SrNi₂As₂ in I4/mmm
functional: PET-OMat-S (machine-learned potential)
volume per atom: 17.9 A^3/atom

CaYPS in R3m
functional: HSE
calculated lowest direct bandgap: 2.000 eV